{"formula": "the gas-phase ion-pair formation e⁻ + BF(OH)2 → BF(OH)⁺ + OH⁻ + e⁻", "xc": "CCSD(T)//ωB97X-D3(BJ)", "remark": "not checked against measurements", "0 K thermochemical threshold energy [eV]": 12.20}